DFT results

| Formula | System | Theory | Mean N–C distance (defect N to 2 C neighbours) [Å] |
|---|---|---|---|
| cubic diamond (C) | N_C-Ge_C associate, defect charge -1, Cs point symmetry | RPBE at r2SCAN's lattice | 1.378 |